A (110)-oriented film of Fe5WSi4 (about 8 Å thick (on the ordered crystal's own axes), with Cr for the outermost Fe) was studied in r2SCAN meta-GGA, where its electronic DOS in a window of about ±0.2 eV centered on the Fermi energy equals 0.546 states/eV per atom, its spin polarization near E_F equals -17.88 % and its highest spin moment of any atom equals 2.655 Bohr magnetons.
Within r2SCAN+SOC, PuOF (space group P4/nmm) (remark: doubtful) is found to have an electronic DOS in a window of about ±0.2 eV centered on the Fermi energy of 0.359 states/eV per atom.
Within DFT (PBEsol), a (110)-oriented surface of Ag13In2 (space group P-1) (7.8 Å film) (remark: doubtful) is found to have an electronic DOS in a window of about ±0.2 eV centered on the Fermi energy of 0.386 states/eV per atom.
A (100)-oriented surface of RuSn2 (space group I4/mcm) (12.7 Å film) was studied in DFT (PBEsol), where its electronic DOS in a window of about ±0.2 eV centered on the Fermi energy equals 0.749 states/eV per atom.
Within DFT-LDA, a (001)-oriented surface of Ni8InSn2 (space group Immm) (10.9 Å film) is found to have an electronic DOS in a window of about ±0.2 eV centered on the Fermi energy of 1.009 states/eV per atom.
HfTi2Al4 (space group I4/mmm) was studied in SOGGA, where its electronic DOS in a window of about ±0.2 eV centered on the Fermi energy equals 0.719 states/eV per atom.
A (11-20)-oriented surface of Ta7Mo (space group R-3m) (9.2 Å film) was studied in HSE06 hybrid DFT, where its electronic DOS in a window of about ±0.2 eV centered on the Fermi energy equals 0.834 states/eV per atom.
Within MS-PBEl, a (101)-oriented film of V5W4Ru (about 9 Å thick ({510} on the underlying cubic axes), with Ta for the outermost V) is found to have an electronic DOS in a window of about ±0.2 eV centered on the Fermi energy of 0.861 states/eV per atom.
Y3Ru2In (space group P4/mmm) was studied in optB86b-vdW, where its electronic DOS in a window of about ±0.2 eV centered on the Fermi energy equals 0.540 states/eV per atom.
A (100)-oriented surface of Sr2Ag2In (space group C2/c) (10.3 Å film) was studied in r2SCAN meta-GGA, where its electronic DOS in a window of about ±0.2 eV centered on the Fermi energy equals 0.575 states/eV per atom.
Within HISS, the (11-20) surface of SrLa2P (space group R3m) (4.1 Å film) is found to have an electronic DOS in a window of about ±0.2 eV centered on the Fermi energy of 1.067 states/eV per atom.
Within r2SCAN+SOC, a (110)-oriented surface of TiPt (space group P4/mmm) (9.8 Å film) is found to have an electronic DOS in a window of about ±0.2 eV centered on the Fermi energy of 1.268 states/eV per atom.
Within BEEF-vdW, a (100)-oriented film of HfMo2Ga2 (about 10 Å thick (on the ordered crystal's own axes)) is found to have an electronic DOS in a window of about ±0.2 eV centered on the Fermi energy of 0.726 states/eV per atom.
Within DFT (PBEsol), the (100) surface of WPt4Cu3 (space group I4/mmm) (7.8 Å film) is found to have an electronic DOS in a window of about ±0.2 eV centered on the Fermi energy of 0.737 states/eV per atom.
Within HSE06 hybrid DFT, a (010) film of TiRu3Al2 (about 13 Å thick ({110} on the underlying cubic axes), with Ga for the outermost Al) is found to have an electronic DOS in a window of about ±0.2 eV centered on the Fermi energy of 0.464 states/eV per atom.
Within DFT (PBEsol), a (100)-oriented surface of Rh4Co5 (space group I4/mmm) (7.7 Å film) is found to have an electronic DOS in a window of about ±0.2 eV centered on the Fermi energy of 1.528 states/eV per atom, a spin polarization near E_F of -12.86 % and a highest spin moment of any atom of 1.908 Bohr magnetons.
Within DFT (PBEsol), Mg5In2Sn2 (space group C2/m) is found to have an electronic DOS in a window of about ±0.2 eV centered on the Fermi energy of 0.403 states/eV per atom, a G_Hill of 19.56 GPa, a polycrystalline Young's modulus (Hill) of 51.05 GPa, a VRH Poisson's ratio of 0.305, a polycrystalline longitudinal sound velocity of 3.917 km/s and a polycrystalline transverse sound velocity of 2.074 km/s.
A (101)-oriented surface of V5Cr4Zn (space group P4/mmm) (8.6 Å film) was studied in DFT-LDA, where its electronic DOS in a window of about ±0.2 eV centered on the Fermi energy equals 1.160 states/eV per atom.
Within HISS, a (100)-oriented surface of MgLaPd2Al (space group P4/nmm) (6.4 Å film) is found to have an electronic DOS in a window of about ±0.2 eV centered on the Fermi energy of 0.506 states/eV per atom.
The (101) surface of Zr4ZnSb (space group P4/mcc) (6.5 Å film) was studied in SG4, where its electronic DOS in a window of about ±0.2 eV centered on the Fermi energy equals 1.242 states/eV per atom.
A (100)-oriented surface of LaPdNiGe2 (space group P4/nmm) (6.3 Å film) was studied in optB86b-vdW, where its electronic DOS in a window of about ±0.2 eV centered on the Fermi energy equals 0.780 states/eV per atom.
A (100)-oriented surface of BaAu2GaSi (space group P4/nmm) (6.8 Å film) was studied in r2SCAN meta-GGA, where its electronic DOS in a window of about ±0.2 eV centered on the Fermi energy equals 0.596 states/eV per atom.
Within r2SCAN meta-GGA, the (11-20) surface of Sc4Pt2AuAg (space group R-3m) (7.0 Å film) is found to have an electronic DOS in a window of about ±0.2 eV centered on the Fermi energy of 0.628 states/eV per atom.
Within HSE06 hybrid DFT, the (100) surface of TiNbSb (space group P4/nmm) (8.8 Å film) is found to have an electronic DOS in a window of about ±0.2 eV centered on the Fermi energy of 0.687 states/eV per atom.
Within rMS-RPBEl, a (110)-oriented surface of FeSi (iron monosilicide) (space group Pm-3m) (13.5 Å film) is found to have an electronic DOS in a window of about ±0.2 eV centered on the Fermi energy of 0.289 states/eV per atom.
Within r2SCAN meta-GGA, Ni3Au2In2 (space group R-3m) is found to have an electronic DOS in a window of about ±0.2 eV centered on the Fermi energy of 0.549 states/eV per atom.
Within DFT (PBEsol), a (100)-oriented surface of Au3InSb2 (space group I4/mmm) (4.0 Å film) (remark: doubtful) is found to have an electronic DOS in a window of about ±0.2 eV centered on the Fermi energy of 0.512 states/eV per atom.
Within rev-vdW-DF2, a (110)-oriented surface of Heusler ZrNi2Ga (space group Fm-3m) (4.3 Å film) is found to have an electronic DOS in a window of about ±0.2 eV centered on the Fermi energy of 1.001 states/eV per atom.
Rh2Co3 (space group R-3m) was studied in PBEsol+SOC, where its electronic DOS in a window of about ±0.2 eV centered on the Fermi energy equals 1.396 states/eV per atom, its highest spin moment of any atom equals 1.839 Bohr magnetons and its magnitude of the largest atomic orbital magnetic moment equals 0.098 Bohr magnetons.
A (100)-oriented surface of ScCuB (space group Cmcm) (3.4 Å film) was studied in r2SCAN+D3(BJ)-ATM, where its electronic DOS in a window of about ±0.2 eV centered on the Fermi energy equals 0.975 states/eV per atom.
A (100)-oriented surface of RbAgInCl6 (space group C2) (3.5 Å film) was studied in DFT-LDA, where its electronic DOS in a window of about ±0.2 eV centered on the Fermi energy equals 0.388 states/eV per atom.
Within vdW-DF3-opt2, Ir4Ni (space group I4/m) is found to have an electronic DOS in a window of about ±0.2 eV centered on the Fermi energy of 1.247 states/eV per atom.